DFT results

crystal; space group; case; method; remark; result
amorphous In-Zn mixed oxide with a molar In-to-Zn ratio of 1:5; -; "O atom (bonded to 1 In and 3 Zn; 2.81 Å from the defect) at interstitial H (charge -1; as H on metal; nearest metals Zn at 1.6 Å, Zn at 1.8 Å, Zn at 2.2 Å, Zn at 3.3 Å and Zn at 3.3 Å)"; r²SCAN; "such values missed their lab check; a learned potential made the glass; usually not the lowest form at this charge; includes a lasting rearrangement of the glass"; "quadrupole coupling C_Q of ¹⁷O -1.70 MHz; field-gradient asymmetry η 0.62"
HfO2; Pca21; La on Hf's site next to Zr on Hf's site, charge 0, spin 1/2, about C1 symmetry; PBEsol on HSE06 geometries; "a lower, rearranged state exists; the electron may be partly the host's own"; "net spin on all the Hf atoms -0.01 electrons; net spin on all the La atoms 0.04 electrons; net spin on all the O atoms 0.98 electrons; net spin on all the Zr atoms 0.00 electrons"
amorphous indium tungsten oxide (In:W = 5:1 in atomic ratio) with interstitial hydrogen; -; 165-atom model no. 6; r²SCAN; "a learned potential made the glass; the activation energy is too high, to judge by measurements on In-Ga-Zn oxides"; long-range migration barrier from the deepest site (charge +1) 1.44 eV
β-Si3N4(0001) with NH2 and NH coverages of 6.0 and 6.0 nm⁻²; -; "band of the N-H stretch of weakly hydrogen-bonded NH2 bonded to Hf and Si (mixed with the antisymmetric N-H stretch of hydrogen-bonded NH2 bonded to Hf and Si; the higher in wavenumber of 2 such; one mode per cell) at the reacting site after the step N-H* + HfI4 → N-HfI3* + HI, slab model with a cell area of 1.5 nm²"; GGA-PBEsol; the product may have lower forms; mean length of the stretching bonds 1.028 Å